Calculated properties

Mg₄ON₂ [Fd3̄m] was studied in r2SCAN+rVV10, where its net magnetic moment μ equals 0.00 μB per atom.
Within r²SCAN, MgRu₈Ga₂₃ [C2/m] is found to have a net magnetic moment μ of 0.00 μB per atom.
Within r²SCAN, PdOsSbTe₃ [P2₁] is found to have a net magnetic moment μ of 0.00 μB per atom.
Within r2SCAN+D4, BiO(IO₃) [Pca2₁] is found to have a net magnetic moment μ of 0.00 μB per atom.
GdSnI₈O₂₃Cl [P1] was studied in r2SCAN+rVV10 (remark: the magnetic order is undecided), where its net magnetic moment μ equals 0.21 μB per atom.
Within r2SCAN+rVV10, Sb₁₆Se₂₁S₃ [P1̄] is found to have a net magnetic moment μ of 0.00 μB per atom.
K₂HgAs₆O₁₅ [P3] was studied in r2SCAN+rVV10, where its net magnetic moment μ equals 0.00 μB per atom.
Within HSE06, Cu₄Si₄As₄SeS₃ [R3m] is found to have a net magnetic moment μ of 0.00 μB per atom.
Within r²SCAN, La2NF [Fd-3m] is found to have a net magnetic moment μ of 0.00 μB per atom.
Within r²SCAN, Al₃₈VN₃₉ [P31m] (remark: the magnetic order is undecided) is found to have a net magnetic moment μ of 0.03 μB per atom.
Within r2SCAN+U, Cs₁₆Li₁₆Co₇BO₃₂ [P1] (remark: the magnetic order is undecided) is found to have a net magnetic moment μ of 0.06 μB per atom.
BaHf2SnS6 [Pmc21] was studied in r2SCAN+rVV10, where its net magnetic moment μ equals 0.00 μB per atom.
Within HSE06, Gd₂O(CO₃)₂ [P321] (remark: the magnetic order is undecided) is found to have a net magnetic moment μ of 0.00 μB per atom.
BaCuO2 [Cmcm] was studied in r2SCAN+U+rVV10, where its net magnetic moment μ equals 0.00 μB per atom.
Hf₃Zr₃Os₄Hg₃ [R3m] was studied in r²SCAN, where its net magnetic moment μ equals 0.00 μB per atom.
Li₅Nb₈O₁₆ [P3̄m1] was studied in PBEsol, where its net magnetic moment μ equals 0.00 μB per atom.
Within r²SCAN, PtCu3 [Pm-3m] is found to have a net magnetic moment μ of 0.00 μB per atom.
Li6AlTa24Se49 [Cm] was studied in r2SCAN+D4 (remark: the magnetic order is undecided), where its net magnetic moment μ equals 0.01 μB per atom.
HgZnBr₄ [I4̄] was studied in r2SCAN+rVV10, where its net magnetic moment μ equals 0.00 μB per atom.
Sc₆Rh₈Pb₃ [P4/mmm] was studied in r²SCAN, where its net magnetic moment μ equals 0.00 μB per atom.
Within r²SCAN, CsAg₂VSe₂S₂ [P2] is found to have a net magnetic moment μ of 0.00 μB per atom.
wolframite-type GaTaO₄ was studied in HSE06, where its net magnetic moment μ equals 0.00 μB per atom.
CoRuSi₂ [P2₁] was studied in r²SCAN (remark: the magnetic order is undecided), where its net magnetic moment μ equals 0.00 μB per atom.
MgZn2BeO4 [I-42m] was studied in r²SCAN, where its net magnetic moment μ equals 0.00 μB per atom.